Within r2SCAN meta-GGA, Al3Sc (space group Pm-3m) (L12 structure, under a constant hydrostatic pressure of 8 GPa, in tension along [100], other stresses relaxed, stress and strain counted from the hydrostatic state) (remark: past the first instability in r2SCAN) is found to have a lowest phonon frequency (over a small supercell's wavevectors without the translations, negative if imaginary, at 17.5% tensile strain) of -2.50 THz, a lowest phonon frequency (over a small supercell's wavevectors without the translations, negative if imaginary, at 20% tensile strain) of -3.72 THz, a lowest phonon frequency (over a small supercell's wavevectors without the translations, negative if imaginary, at 22.5% tensile strain) of -4.44 THz and a lowest phonon frequency (over a small supercell's wavevectors without the translations, negative if imaginary, at 25% tensile strain) of -5.03 THz.